We ran N12-SX on ordered Mg2Sn0.5Ge0.5O4 (Cm, no. 8) (remark: doubtful: it includes the strain energy of another functional's geometry) and found that its mixing enthalpy with respect to Cmc21 Mg2GeO4 and Cmc21 Mg2SnO4 is 10.56 meV/atom.